First-principles data

Task: estimate the PBEsol result for I6 In2 Na1 Y1 in R3.
Answer: ΔEf -1.1 eV atom⁻¹

Q: What does PET-MAD-S 1.6+D3(BJ) (machine-learned potential) give for Cs2 F4 K1 Rb1 in P2/m?
A: The ΔEf is -2.9 eV atom⁻¹.

Q: What does PET-OMAD-S (machine-learned potential) give for Hf1 Mg1 Na2 Te4 in P2/m?
A: The ΔEf is -0.9 eV atom⁻¹.

Q: What does HSE06 give for RbKAuAs in Ama2?
A: The ΔEf is -0.5 eV atom⁻¹.

Q: What does optB86b-vdW give for S2 Sb1 Te1 in P1 (remark: doubtful: it includes the strain energy of another functional's geometry)?
A: The ΔEf is -0.2 eV atom⁻¹.

Task: estimate the PBEsol result for Sc4In2O in I4/mmm.
Answer: ΔEf -1.2 eV atom⁻¹

Q: What does r2SCAN give for Hg1 Pb2 Se4 Sn1 in P2/m?
A: The ΔEf is -0.5 eV atom⁻¹.

Task: estimate the AM05 result for K1 Mg4 P3 in P4/mmm.
Answer: ΔEf -0.6 eV atom⁻¹